Calculated properties

* Au8In2Ge [Immm]: PET-MAD-S 1.6 (machine-learned potential) (remark: without LO-TO splitting) highest Γ-point phonon frequency 145 cm-1
* CuZnOS [P3m1]: GGA-PBEsol (remark: without LO-TO splitting) highest Γ-point phonon frequency 448 cm-1
* MgLa2Y [I-4m2]: GGA-PBEsol (remark: without LO-TO splitting) highest Γ-point phonon frequency 192 cm-1
* Ca3PdZn8 [C2/m]: GGA-PBEsol (remark: doubtful: it relaxed to a cell whose proportions differ from the given one's by over 8%; without LO-TO splitting) highest Γ-point phonon frequency 224 cm-1
* Co2Cu5 [R-3m]: MEAM (force field) (remark: without LO-TO splitting) highest Γ-point phonon frequency 257 cm-1
* Ta2Pt3S2Se8 [C2/m]: rVV10 (remark: without LO-TO splitting) highest Γ-point phonon frequency 303 cm-1
* CaAu2Al [Pnma]: PET-OMat-S (machine-learned potential) (remark: without LO-TO splitting) highest Γ-point phonon frequency 286 cm-1
* Ba2La4As3N2 [I4/mmm]: GGA-PBEsol (remark: without LO-TO splitting) highest Γ-point phonon frequency 363 cm-1
* BaMgAu2Al2 [P-3m1]: PET-MAD-S 1.6 (machine-learned potential) (remark: without LO-TO splitting) highest Γ-point phonon frequency 302 cm-1
* InAlNSb [P3m1]: GGA-PBEsol (remark: without LO-TO splitting) highest Γ-point phonon frequency 661 cm-1
* Zr2Zn3 [P4/mbm]: GGA-PBEsol (remark: without LO-TO splitting) highest Γ-point phonon frequency 252 cm-1
* Zr2AgAl2 [P4/mbm]: GGA-PBEsol (remark: without LO-TO splitting) highest Γ-point phonon frequency 387 cm-1
* Pd3InSn2 [Cmcm]: GGA-PBEsol (remark: without LO-TO splitting) highest Γ-point phonon frequency 225 cm-1
* RhPt3Sb8 [R-3]: PET-OMat-S (machine-learned potential) (remark: without LO-TO splitting) highest Γ-point phonon frequency 207 cm-1
* Nb4Ru5Co [C2/m]: GGA-PBEsol (remark: without LO-TO splitting) highest Γ-point phonon frequency 260 cm-1
* NiGe2 [Fm-3m]: GGA-PBEsol (remark: without LO-TO splitting) highest Γ-point phonon frequency 210 cm-1